With r2SCAN meta-GGA, we obtain for a Pt substitutional on Ni (Pt_Ni) in cubic InNiBi (F-43m, no. 216) (1 in every 8 substituted) a lattice constant a of 6.421 Å, an average distance from the impurity site to the 8 nearest atoms of 2.840 Å and a lattice volume change on a per-atom basis of 1.621 %.